Calculated properties

| Compound | Space group | Case | Theory | Computed electronic band gap [eV] |
|---|---|---|---|---|
| orthorhombic Au₄InSn₃ | Pmm2, No. 25 | - | HSE | 0.00 |
| tetragonal GaAl₂As₂Sb | I4̄m2, No. 119 | ε = +2.25% along [100], all other strain components zero | GW (G0W0 from PBEsol) | 1.45 |
| CaSnF6 | Fm-3m | - | HSE | 8.09 |
| Cu2MgGeS2Te2 | Fmm2 | - | HISS | 1.49 |